Computed values

compound & case & functional & remark & tensile surface stress along the 5.01 Å in-plane lattice vector (compression negative) [N/m] & surface stress σ$_s$ perpendicular to the 5.01 Å cell vector (negative if compressive) [N/m] & shear surface stress along the 5.01 Å cell edge (absolute value) [N/m] \\
\hline
free-standing (101) slab of polar orthorhombic (Pca21) HfO$_2$ with 12 cation layers & polar axis c, with 1 × (F⁻ added on the positive face and O replaced by F on the negative face) per 36 Å² cell & r2SCAN+rVV10 & not checked against measurements & 0.23 & 5.35 & 0.54 \\